First-principles data

Crystal & Symmetry & Case & Method & Remark & Result \\
\hline
Mo$_{2}$Pr$_{2}$C$_{3}$ & P2$_{1}$/c, #14 & - & r²SCAN & - & B$_{0}$ 152 GPa \\
ZnCd$_{2}$MgSe$_{4}$ & I$\bar{4}$2m, #121 & - & r2SCAN+rVV10 & - & magnetization M 0.00 μB per atom \\
IrRh$_{2}$Te$_{6}$ & C2/m, #12 & - & r²SCAN & - & B$_{0}$ 89 GPa \\
Al$_{2}$SbP & I$\bar{4}$2d, #122 & - & r²SCAN & - & atomic volume 24.6 Å³ per atom \\
Sc$_{3}$HgN(210) & Pm$\bar{3}$m & - & r2SCAN+rVV10 & - & E$_{vac}$ − E$_{F}$ 3.09 eV \\
W$_{17}$SnSe$_{36}$ & P$\bar{6}$m2, #187 & - & r2SCAN+rVV10 & the magnetic order is undecided & largest atom-resolved magnetic moment 0.18 μ_B; magnetic polarization J 0.02 T; min(E$_{non}$-FM) − E$_{FM}$ 0.0 meV per magnetic atom \\
Ba2CuCd & P63/mmc & (0001) surface & r2SCAN+rVV10 & - & specific surface energy 0.26 J m-2 \\
YLa$_{3}$O$_{6}$ & Ia$\bar{3}$, #206 & - & r2SCAN+rVV10 & - & ρ 5.75 g/cm3; energy above the lowest-energy combination of other phases 38 meV atom⁻¹; cohesive energy 7.16 eV atom⁻¹ \\
lakargiite (calcium zirconate) & - & - & GGA-PBEsol & - & hole self-trapping energy from the ab initio polaron equations 0.65 eV; self-trapped hole level depth from the polaron equations 1.96 eV; RMS radius of the self-trapped hole 1.8 angstrom; largest single-atom displacement induced by the self-trapped hole (STH) 0.18 angstrom; electron self-trapping energy from the polaron equations 0.00 eV; self-trapped electron level below the conduction band edge (polaron equations) 0.00 eV \\
SnBa$_{3}$N & P4/mmm, #123 & - & HSE06 & - & calculated bandgap energy 0.00 eV \\
Co5Ir4 & I4/mmm & (211) surface & r²SCAN & - & specific surface energy 2.44 J m-2 \\
Zr5Hg2In & I4/mmm & (114) surface & r²SCAN & - & E$_{vac}$ − E$_{F}$ 4.13 eV \\